First-principles data

DFT (PBEsol) run on BaSrCrNbO₆ in F-43m (remark: not the ground state) finished: theoretical bandgap energy = 0.4 eV
DFT-LDA run on Mg₂Zn₂S₃Se in R3m, gallium-for-zinc substitution (Ga_Zn) (next to 4 S), 1/8 substitution (remark: doubtful: the moment doesn't fit the electron count, so bands are partly filled on this k-mesh) finished: net spin magnetization integrated over the cell = 0.630 μB, max. atomic spin moment ms = 0.260 μB
rigid-ion Morse (force field) run on Si₂GeO₆ in Cm finished: volume = 9 Å³ per atom
mBEEF run on (110)-oriented Ag₂PdO₂ surface in C2/m, 11.3 Å thin film (remark: doubtful: it includes the strain energy of another functional's geometry) finished: surface energy σ = 1.1 J m-2